La2Sc2Bi2P (I4/mmm) by r2SCAN+rVV10 → atomic volume 28.5 Å^3/atom
Na₂PtI₆ (R3̄) by r2SCAN+rVV10 → magnitude of the I quadrupole coupling constant 1311 MHz, highest-frequency I NQR line 393 MHz
NaOsF₈ (P4/nmm) by r²SCAN → density of states effective mass for electrons 19 mₑ, electron effective density of states (Nc) at room temperature 2.1e+21 cm^-3, energy separation to the next conduction band of the same spin 0.00 eV, hole effective mass 30 mₑ, density of states effective mass of holes 23 mₑ, valence band effective density of states Nv at room temperature 2.7e+21 cm^-3
Na₃PaI₂Cl₆ (C2/m) by r2SCAN+rVV10 → energy separation ΔE to the next valence band 0.00 eV